Computed values

We ran PBEsol on hexagonal Pd6Ge2S in #189 and found that its intrinsic resistivity at 300 K is 29.4 micro-ohm cm.

We ran MS1 on CaLiIn5 in P4/mmm (on the lattice of CaZnIn5) and found that its electronic DOS in a window of about ±0.2 eV centered on the Fermi energy is 0.457 states/eV per atom.